First-principles data

When C9H8ClCoN3O3 (Cc) is calculated with r2SCAN+rVV10, the mean Bader basin volume (Co) is 9.4 Å³, the mean Bader basin volume (C) is 9.3 Å³, the mean Bader basin volume (O) is 16.2 Å³, the mean Bader basin volume (N) is 12.3 Å³, the mean Bader basin volume (H) is 5.0 Å³ and the mean Bader basin volume (Cl) is 32.9 Å³. We ran DFT-r2SCAN on Al7BN8 (Cm) and found that its mean Bader basin volume (Al) is 3.7 Å³, its mean Bader basin volume (B) is 2.2 Å³ and its mean Bader basin volume (N) is 16.1 Å³.